[HSE06] CsRbMgCrH6 (P3m1), spins alternating (0001) planes: largest spin moment on one atom = 1.994 μB
[HSE06] SnSiO3 (R3m): volume = 10.0 Å³/atom
[r²SCAN] TaRh2 (Cmmm), +1.5% biaxial strain in the (100) plane, other dimensions held: mean distance to the nearest neighbour = 2.716 Å, shortest distance from Rh to its first shell of neighbours = 2.692 Å, longest distance from Rh to its first shell of neighbours = 2.924 Å
[LDA] C₆H₄Te₄ (P2₁/c): calculated band gap = 0.32 eV
[HSE06] Co₃Ga₂SnGe (C2/c), no spin (remark: doubtful: it includes the strain energy of another functional's geometry): energy relative to the ferromagnetic start = 293.2 meV per Co atom
[MACE-MPA-0 (machine-learned potential)] MgB₂GeO₆ (R3̄): bulk modulus = 159 GPa
[r²SCAN] ZnAl₂GeO₆ (P4/mmm): density = 4.621 g/cm³, mean distance to the nearest neighbour = 1.954 Å, lattice constant a = 3.666 Å, lattice constant c = 7.700 Å, mean distance from the Al site to its 12 nearest neighbours = 2.654 Å
[rVV10] RuCo₂Ir₂ZnGa₂ (P4mm): density of states within about 0.2 eV of the Fermi level = 0.486 states/eV per atom, spin polarisation near the Fermi level = 27.81 %, largest spin moment on one atom = 1.567 μB
[HSE06+D3] CS₁₄ (R3̄m), at 2 GPa: calculated band gap = 3.46 eV
[CHGNet 0.3.0 (machine-learned potential)] Fe₁₃Ge₃ (Pm3̄m): volume = 11.7 Å³/atom
[r²SCAN] Co₄Ni₃ (I4/mmm): density of states within about 0.2 eV of the Fermi level = 0.840 states/eV per atom, spin polarisation near the Fermi level = -66.40 %, shear modulus (Hill average) = 107.5 GPa, Young's modulus (Hill average) = 276.6 GPa, elastic constant C11 = 402.6 GPa, elastic constant C12 = 87.66 GPa
[SOGGA] FeIr6Cu (P4/mmm), -2.4% uniaxial strain along [110]: density of states within about 0.2 eV of the Fermi level = 1.195 states/eV per atom, largest spin moment on one atom = 0.000 μB
[HSE06+D3(BJ)] GeBi₆Te₁₀ (R3̄m), -3.6% biaxial strain in the (0001) plane: calculated smallest direct gap = 1.236 eV
[HISS] NbMo6Cr (Cmmm): calculated band gap = 0.00 eV
[HSE06+D3] InAlS₂Se (Cmc2₁), +3% biaxial strain in the (010) plane, other dimensions held: calculated band gap = 2.32 eV
[HSE06] Ba2YLuAu2Te6 (C2/m): calculated smallest direct gap = 1.426 eV